Computed values

compound; symmetry; system; functional; remark; result
BaSn intermetallic; Cmcm, orthorhombic; r2SCAN structure, axes c < a < b; r²SCAN; -; G/A (ballistic) across (111) 0.109 ×10¹⁵ S/m²
BCMo2; Cmcm, orthorhombic; r2SCAN structure, axes c < a < b; HSE06; the lattice has imaginary phonons at 295 K in one or more functionals; "G/A (ballistic) across (001) 0.754 ×10¹⁵ S/m²; G/A (ballistic) across (100) 0.786 ×10¹⁵ S/m²; G/A (ballistic) across (010) 0.387 ×10¹⁵ S/m²; G/A (ballistic) across (110) 0.777 ×10¹⁵ S/m²; G/A (ballistic) across (101) 0.749 ×10¹⁵ S/m²; G/A (ballistic) across (011) 0.746 ×10¹⁵ S/m²"
Pt5AlP; P4/mmm; r2SCAN structure; PBEsol; -; "G/A (ballistic) across (001) 0.211 ×10¹⁵ S/m²; G/A (ballistic) across (100) 0.177 ×10¹⁵ S/m²; G/A (ballistic) across (110) 0.180 ×10¹⁵ S/m²; G/A (ballistic) across (101) 0.192 ×10¹⁵ S/m²; G/A (ballistic) across (111) 0.185 ×10¹⁵ S/m²"
L12 MgAg3; Pm-3m; r2SCAN structure; LAK; -; "G/A (ballistic) across (001) 0.829 ×10¹⁵ S/m²; G/A (ballistic) across (110) 0.896 ×10¹⁵ S/m²; G/A (ballistic) across (111) 0.875 ×10¹⁵ S/m²"